Computed values

| Compound | Case | Functional | Remark | Bader charge of the Ga atom [e] | Total Bader charge of the ligands [e] | Outward displacement of the Ga atom [Å] | Length of the Ga atom's shortest bond to the surface [Å] | Number of the Ga atom's remaining bonds to the surface |
|---|---|---|---|---|---|---|---|---|
| surface-fluorinated β-Ga<sub>2</sub>O<sub>3</sub>(010), 11.6 F nm⁻² | top Ga atom (originally bonded to 3 F and 2 O) carrying 1 tfac (the surface has 1 F fewer; tfac = trifluoroacetylacetonate), 1.37 nm^2 surface supercell | r2SCAN+rVV10 | a state may be metastable; the surface is metastable, as it has a lower form | 2.09 | -0.58 | 0.13 | 1.89 | 4 |